Simulation summary

r2SCAN run on GdBiO3 (Cm) finished: largest spin moment within a sphere = 6.84 μB, best other order less best altermagnet = -0.3 meV per magnetic atom
r2SCAN run on Hf6CoZn5 (Immm) finished: largest spin moment within a sphere = 1.73 μB
r²SCAN+rVV10 run on Ag6TcBr12 (R-3) finished: largest spin moment within a sphere = 2.02 μB
r2SCAN run on NiPd4Zn (P4/mmm) finished: largest spin moment within a sphere = 1.12 μB
r2SCAN run on Sc4P2Se (R-3m) finished: largest spin moment within a sphere = 0.15 μB
r2SCAN run on MnAl6Si2 (P-62m) finished: largest spin moment within a sphere = 1.72 μB
r²SCAN+rVV10 run on AuInCrTe3 (Cmcm) finished: largest spin moment within a sphere = 3.29 μB, best other order less best altermagnet = -31 meV per magnetic atom
r2SCAN run on MoCrNi6 (Fmmm) finished: largest spin moment within a sphere = 2.33 μB